beta-Si3N4 (space group P63/m), P on Si's site next to a vacancy of N, charge -3, spin 1/2, on the N site with 3 Si at a mean 1.74 Å, about Cs symmetry, nucleus: N with 2 Si at 1.62 to 1.63 Å, 2.51 Å from the atom with the most spin, mean of 2 alike by r2SCAN on HSE06 geometries (remark: its atoms moved far from the named sites; in a test radical the isotropic part was over 25% off the all-electron value) => isotropic ¹⁴N hyperfine coupling a 10.9 MHz, axial ¹⁴N hyperfine coupling b (A∥ = a + 2b) 2.24 MHz
zinc-blende boron nitride, defect pair of a vacancy on the boron sublattice and a vacancy on the nitrogen sublattice, charge -1, spin 1/2, about Cs symmetry, nucleus: N with 4 B at 1.56 to 1.59 Å, 2.44 Å from the atom with the most spin by hybrid DFT (HSE06) => isotropic ¹⁴N hyperfine coupling a 7.22 MHz, axial ¹⁴N hyperfine coupling b (A∥ = a + 2b) 2.33 MHz, quadrupole coupling eQVzz/h of ¹⁴N 0.09 MHz, net spin on the atom (in its Voronoi cell) 0.036 electrons, net s spin on the atom (in its PAW sphere) 0.003 electrons, net p spin on the atom (in its PAW sphere) 0.028 electrons
wurtzite gallium nitride, defect pair of a substitutional boron impurity at the gallium site and a nitrogen interstitial, charge 0, spin 1/2, about Cs symmetry, nucleus: N with 1 N at 1.35 Å and 3 Ga at 1.94 to 2.01 Å, 1.35 Å from the atom with the most spin by PBEsol on HSE06 geometries => isotropic ¹⁴N hyperfine coupling a 3.78 MHz, axial ¹⁴N hyperfine coupling b (A∥ = a + 2b) 12.0 MHz, quadrupole coupling eQVzz/h of ¹⁴N -2.64 MHz, net spin on the atom (in its Voronoi cell) 0.228 electrons
sinoite (disilicon dinitride oxide), substitutional iron impurity at the silicon site, charge +1, spin 3/2, about C1 symmetry, nucleus: N with 2 Si at 1.75 to 1.76 Å and 1 Fe at 1.79 Å, 1.79 Å from the atom with the most spin by DD-PBE0 on HSE06 geometries (remark: the ground state is unsure) => isotropic ¹⁴N hyperfine coupling a 2.68 MHz, axial ¹⁴N hyperfine coupling b (A∥ = a + 2b) -7.02 MHz, quadrupole coupling eQVzz/h of ¹⁴N 3.27 MHz, net spin on the atom (in its Voronoi cell) -0.203 electrons